## monoclinic HfO2 (P21/c), Lu on Hf's site next to interstitial Cu, charge 0, atom: Lu with 7 O at 2.20 to 2.30 Å and 1 Cu at 2.70 Å, part of the defect
r²SCAN ΔSCF results
remark: such values missed their lab check, which had only other elements
Lu 4d XPS chemical shift vs. Lu on the Hf site (q = -1): 0.30 eV
Lu 4d BE shift due to initial-state effects, relative to the Lu-on-Hf defect at q = -1: 0.40 eV
final-state relaxation contribution to the Lu 4d BE shift (reference: Lu on the Hf sublattice at charge -1): -0.10 eV